HSE06 on r2SCAN geometries gives an O atom (bonded to 1 Ga and 2 Zn; 3.56 Å from the defect) at interstitial H (charge -1; as H on metal; nearest metals In at 1.8 Å, In at 1.9 Å, Zn at 3.0 Å, In at 3.2 Å and Ga at 3.2 Å) in amorphous In-Ga-Zn oxide (In:Ga:Zn = 3:2:1) (remark: such values missed their lab check; a learned potential made the glass; usually not the lowest form at this charge; includes a lasting rearrangement of the glass) a C_Q (e²qQ/h) of ¹⁷O of 4.60 MHz. r2SCAN gives an O atom (bonded to 1 In and 2 Ga; 3.82 Å from the defect) at an O vacancy (charge +2; the missing O was bonded to 1 In and 2 Ga; nearest metals In at 2.0 Å, Ga at 2.3 Å, Ga at 2.5 Å, Ga at 3.5 Å and Ga at 3.7 Å) in amorphous In-Ga-Zn-O (In:Ga:Zn = 2:3:1) (remark: such values missed their lab check; a learned potential made the glass; includes a lasting rearrangement of the glass) a C_Q (e²qQ/h) of ¹⁷O of 4.75 MHz and an asymmetry η<sub>Q</sub> of the quadrupole coupling tensor of 0.23. LAK on r2SCAN geometries gives an O atom (bonded to 2 In, 1 Ga and 1 Zn at 1.85 to 2.15 Å) in amorphous In-Ga-Zn-O (In:Ga:Zn = 1:4:1) (defect-free, quenched sample 3) (remark: such values missed their lab check; a learned potential made the glass) a C_Q (e²qQ/h) of ¹⁷O of -1.62 MHz. r2SCAN gives an O atom (bonded to 4 In; 2.50 Å from the defect) at an O vacancy with one H 2.6 Å away (charge -1; as H on metal; the missing O was bonded to 3 In; the metals nearest to the vacant site are In at 1.7 Å, In at 1.8 Å, In at 2.3 Å, In at 3.1 Å and Ga at 3.4 Å) in amorphous In-Ga-Zn-O (In:Ga:Zn = 2:1:1) (remark: such values missed their lab check; a learned potential made the glass; it may ionize in a larger cell; metals trap two of the electrons, and in HSE06 such forms are almost never as stable as charge +1) a C_Q (e²qQ/h) of ¹⁷O of 3.03 MHz and an asymmetry η<sub>Q</sub> of the quadrupole coupling tensor of 0.86.